DFT results

Within DFT (r2SCAN), hexagonal BaCu6La2 (space group P6/mmm) is found to have a mean Bader charge (Ba) of 1.12 e, a mean Bader charge (La) of 1.44 e and a mean Bader charge (Cu) of -0.67 e. Cm2Ti2O5S2 (space group I4/mmm) was studied in DFT (r2SCAN), where its mean Bader charge (Cm) equals 1.97 e, its mean Bader charge (Ti) equals 2.32 e, its mean Bader charge (O) equals -1.22 e and its mean Bader charge (S) equals -1.23 e. SrB2Cl8 (space group C2/c) was studied in r²SCAN+rVV10, where its mean Bader charge (Sr) equals 1.64 e, its mean Bader charge (B) equals 2.04 e and its mean Bader charge (Cl) equals -0.71 e. hexagonal CuInTm (space group P-62m) was studied in DFT (r2SCAN), where its mean Bader charge (Tm) equals 1.52 e, its mean Bader charge (Cu) equals -1.05 e and its mean Bader charge (In) equals -0.48 e. hexagonal HfNb6Sn6 (space group P6/mmm) was studied in DFT (r2SCAN), where its mean Bader charge (Hf) equals 1.37 e, its mean Bader charge (Nb) equals 0.52 e and its mean Bader charge (Sn) equals -0.75 e. TiFeAl2 (space group F-43m) was studied in DFT (r2SCAN), where its mean Bader charge (Ti) equals 1.03 e, its mean Bader charge (Fe) equals -1.57 e and its mean Bader charge (Al) equals 0.27 e. orthorhombic Ge8RuY4 (space group Pmm2) was studied in DFT (r2SCAN), where its mean Bader charge (Y) equals 1.66 e, its mean Bader charge (Ru) equals -0.97 e and its mean Bader charge (Ge) equals -0.71 e. Within DFT (r2SCAN), orthorhombic C2STi4 (space group Cmcm) is found to have a mean Bader charge (Ti) of 1.44 e, a mean Bader charge (C) of -2.08 e and a mean Bader charge (S) of -1.59 e. RbCoIrS3 (space group P21/m) was studied in DFT (r2SCAN), where its mean Bader charge (Rb) equals 0.82 e, its mean Bader charge (Co) equals 0.76 e, its mean Bader charge (Ir) equals 0.56 e and its mean Bader charge (S) equals -0.71 e. Within DFT (r2SCAN), trigonal AgBa3O9Sb2 (space group P-3m1) is found to have a mean Bader charge (Ag) of 1.08 e, a mean Bader charge (Ba) of 1.60 e, a mean Bader charge (Sb) of 2.98 e and a mean Bader charge (O) of -1.32 e. hexagonal BiK2Rb4Sb (space group P-6m2) was studied in r²SCAN+rVV10, where its mean Bader charge (Rb) equals 0.67 e, its mean Bader charge (K) equals 0.69 e, its mean Bader charge (Bi) equals -2.01 e and its mean Bader charge (Sb) equals -2.05 e. Within DFT (r2SCAN), V4Ga5Al (space group P4/m) is found to have a mean Bader charge (V) of 0.63 e, a mean Bader charge (Ga) of -0.66 e and a mean Bader charge (Al) of 0.77 e. cubic AuMo3N (space group Pm-3m) was studied in DFT (r2SCAN), where its mean Bader charge (Mo) equals 0.92 e, its mean Bader charge (Au) equals -1.13 e and its mean Bader charge (N) equals -1.64 e. RhPdBi (space group P4/nmm) was studied in DFT (r2SCAN), where its mean Bader charge (Rh) equals -0.28 e, its mean Bader charge (Pd) equals -0.24 e and its mean Bader charge (Bi) equals 0.52 e. tetragonal As2Mg3O8 (space group I-4) was studied in DFT (r2SCAN), where its mean Bader charge (Mg) equals 1.78 e, its mean Bader charge (As) equals 2.84 e and its mean Bader charge (O) equals -1.38 e. Within DFT (r2SCAN), orthorhombic AlGa3Mg (space group Cmce) is found to have a mean Bader charge (Mg) of 1.55 e, a mean Bader charge (Ga) of -0.71 e and a mean Bader charge (Al) of 0.59 e.